{"formula": "intermediate of the gas-phase ligand exchange NiH(tmeda)Cl + BH3 → NiH2(tmeda) + BH2Cl", "case": "triplet, with both the old and the new bonds; tmeda: tetramethylethylenediamine", "xc": "ωB97X-D3(BJ)", "r(Ni–Cl) of the scissile bond [Å]": 2.38, "Mayer bond order of the reaction's scissile Ni–Cl bond": 0.42, "r(B–H) of the scissile bond [Å]": 1.25, "Mayer bond order of the reaction's scissile B–H bond": 0.73, "distance between the Ni and H atoms that become bonded in the reaction [Å]": 1.83, "MBO(Ni–H) for the bond formed during the reaction": 0.23}
{"formula": "prereaction complex for the ligand exchange Ni(C2H5)Cl(g) + Zn(C2H5)2(g) → Ni(C2H5)2(g) + Zn(C2H5)Cl(g)", "case": "singlet", "xc": "ωB97X-D3(BJ)", "r(Ni–Cl) of the scissile bond [Å]": 2.13, "Mayer bond order of the reaction's scissile Ni–Cl bond": 0.74, "r(Zn–C) of the scissile bond [Å]": 1.99, "Mayer bond order of the reaction's scissile Zn–C bond": 0.90, "distance between the Ni and C atoms that become bonded in the reaction [Å]": 3.43, "MBO(Ni–C) for the bond formed during the reaction": 0.00}
{"formula": "the transition state of the gas-phase silylation Ni(tmeda)Cl2 + SiH4 → Ni(tmeda)(SiH3)Cl + HCl", "case": "singlet path; tmeda: tetramethylethylenediamine", "xc": "ωB97X-D3(BJ)", "length of the Ni-Cl bond being cleaved [Å]": 2.66, "Mayer bond order (MBO) of the Ni–Cl bond being broken": 0.32, "length of the H-Si bond being cleaved [Å]": 1.81, "Mayer bond order (MBO) of the H–Si bond being broken": 0.28, "r(Ni–Si) for the bond being formed [Å]": 2.31, "Mayer bond index for the forming Ni-Si bond": 0.69}